MgCu15Zn4 (space group P4/mmm) | r2SCAN | real part of the dielectric constant at a wavelength of 633 nm -13 | absorptive part ε_2 of the complex permittivity for 633 nm light 3.8
LaZrNi₂ (space group P4/mmm, no. 123) | r2SCAN | real part of the dielectric constant at a wavelength of 633 nm -0.34 | absorptive part ε_2 of the complex permittivity for 633 nm light 17
Zr2TaRh (space group P4/mmm) | r2SCAN | real part of the dielectric constant at a wavelength of 633 nm -5.9 | absorptive part ε_2 of the complex permittivity for 633 nm light 21
Ta₂NiSe₆ (space group C2/m, no. 12) | r²SCAN+rVV10 | real part of the dielectric constant at a wavelength of 633 nm 12 | absorptive part ε_2 of the complex permittivity for 633 nm light 9.1
AuSn3 (space group I4/mmm) | r2SCAN | real part of the dielectric constant at a wavelength of 633 nm -38 | absorptive part ε_2 of the complex permittivity for 633 nm light 31
HfNi₅Ge (space group P4/mmm, no. 123) | r2SCAN | real part of the dielectric constant at a wavelength of 633 nm -0.70 | absorptive part ε_2 of the complex permittivity for 633 nm light 35
BaYbCdSbP (space group Cmc2₁, no. 36) | r²SCAN+rVV10 | real part of the dielectric constant at a wavelength of 633 nm 13 | absorptive part ε_2 of the complex permittivity for 633 nm light 5.0
NbCo₄Au (space group F-43m, no. 216) | r2SCAN | real part of the dielectric constant at a wavelength of 633 nm -2.6 | absorptive part ε_2 of the complex permittivity for 633 nm light 25
V5MoSb2 (space group P-4m2) | r2SCAN | real part of the dielectric constant at a wavelength of 633 nm -0.90 | absorptive part ε_2 of the complex permittivity for 633 nm light 37
Ca4Pd (space group Ibam) | r2SCAN | real part of the dielectric constant at a wavelength of 633 nm -8.6 | absorptive part ε_2 of the complex permittivity for 633 nm light 3.6
Y5Ni2Te2 (space group Cmcm) | r²SCAN+rVV10 | real part of the dielectric constant at a wavelength of 633 nm 1.7 | absorptive part ε_2 of the complex permittivity for 633 nm light 11
BaZnP₂ (space group I4/mmm, no. 139) | r2SCAN | real part of the dielectric constant at a wavelength of 633 nm 3.8 | absorptive part ε_2 of the complex permittivity for 633 nm light 2.0
NaBa2O (space group Cmme) | r²SCAN+rVV10 | real part of the dielectric constant at a wavelength of 633 nm -2.9 | absorptive part ε_2 of the complex permittivity for 633 nm light 2.1
Au₉Sn (space group C2/m, no. 12) | r2SCAN | real part of the dielectric constant at a wavelength of 633 nm -15 | absorptive part ε_2 of the complex permittivity for 633 nm light 8.1
Cu (space group P6/mmm) | r2SCAN | real part of the dielectric constant at a wavelength of 633 nm -11 | absorptive part ε_2 of the complex permittivity for 633 nm light 13
LaYNi2 (space group Pmc21) | r2SCAN | real part of the dielectric constant at a wavelength of 633 nm -0.45 | absorptive part ε_2 of the complex permittivity for 633 nm light 21
Sb₃O₂S₂ (space group C2/m, no. 12) | r²SCAN+rVV10 | real part of the dielectric constant at a wavelength of 633 nm 9.1 | absorptive part ε_2 of the complex permittivity for 633 nm light 4.1
Ni₄PdAl₅ (space group P4/mmm, no. 123) | r2SCAN | real part of the dielectric constant at a wavelength of 633 nm -0.15 | absorptive part ε_2 of the complex permittivity for 633 nm light 5.6
La2NiCuCd4 (space group Amm2) | r2SCAN | real part of the dielectric constant at a wavelength of 633 nm 0.19 | absorptive part ε_2 of the complex permittivity for 633 nm light 31
WFe₂Zn (space group Fm-3m, no. 225) | r2SCAN | real part of the dielectric constant at a wavelength of 633 nm 4.7 | absorptive part ε_2 of the complex permittivity for 633 nm light 26
Y₆Sb₃As₂Se (space group C2/m, no. 12) | r²SCAN+rVV10 | real part of the dielectric constant at a wavelength of 633 nm 9.2 | absorptive part ε_2 of the complex permittivity for 633 nm light 10
Ba₂MgZn₄Si₃ (space group P-4m2, no. 115) | r2SCAN | real part of the dielectric constant at a wavelength of 633 nm 6.4 | absorptive part ε_2 of the complex permittivity for 633 nm light 21
TmH3 (space group P-3c1) | r2SCAN | real part of the dielectric constant at a wavelength of 633 nm 8.7 | absorptive part ε_2 of the complex permittivity for 633 nm light 0.16
ReCl₆ (space group R-3, no. 148) | r²SCAN+rVV10 | real part of the dielectric constant at a wavelength of 633 nm 7.8 | absorptive part ε_2 of the complex permittivity for 633 nm light 8.7